Simulation summary

* Ti4GaSi in I422: PBEsol cell volume per atom 16 Å3/atom